We ran r²SCAN on Ra<sub>3</sub>SrS<sub>4</sub> in Cmmm, #65 and found that its formation energy is -2.31 eV per atom.
When InNbO3 in P4mm is calculated with HSE, the formation energy is -2.12 eV per atom.
We ran rMS-RPBEl on TiTa<sub>4</sub>NbC<sub>6</sub> in P3m1, #156 and found that its formation energy is -0.66 eV per atom.
When V<sub>5</sub>Mo<sub>2</sub> in I4/mmm, #139 is calculated with PET-OMAD-S (machine-learned potential), the formation energy is -0.08 eV per atom.
We ran DFT-LDA on Rb<sub>2</sub>AsOF<sub>5</sub> in I4mm, #107 (remark: doubtful: it includes the strain energy of another functional's geometry) and found that its formation energy is -2.50 eV per atom.
We ran PET-OMAD-S (machine-learned potential) on Ta<sub>2</sub>Rh<sub>2</sub>In in I4/mmm, #139 and found that its formation energy is -0.44 eV per atom.
When Cs<sub>2</sub>ZrCl<sub>6</sub> in P-3m1, #164 is calculated with MS1, the formation energy is -2.14 eV per atom. In the lab, Cs2ZrCl6 (Fm-3m) shows a formation enthalpy of -1992 kJ/mol, or -2.294 eV/atom (298 K).
We ran HSE on Sc<sub>6</sub>SiGeC<sub>2</sub> in Fm-3m, #225 and found that its formation energy is -0.84 eV per atom.
We ran r²SCAN on In3Al2Sb5 in Imm2 and found that its formation energy is -0.25 eV per atom.
We ran vdW-DF on PtNiAl2 in I-4m2 and found that its formation energy is -0.76 eV per atom.
We ran r²SCAN on AgAuTe<sub>2</sub> in P3m1, #156 and found that its formation energy is 0.05 eV per atom.
When Hg<sub>2</sub>SiS<sub>4</sub> in I-4, #82 is calculated with r²SCAN, the formation energy is -0.47 eV per atom.
We ran r²SCAN on Mg<sub>2</sub>VO<sub>3</sub> in Immm, #71 and found that its formation energy is -2.72 eV per atom.
When Mg<sub>2</sub>ZrRh<sub>4</sub>In in P4/mmm, #123 is calculated with SCAN+rVV10, the formation energy is -0.80 eV per atom.
We ran BLYP on K<sub>2</sub>Li<sub>4</sub>BiSb in Pmm2, #25 and found that its formation energy is -0.64 eV per atom.
When MgPt<sub>2</sub>Zn in P4/mmm, #123 is calculated with MS2, the formation energy is -0.70 eV per atom.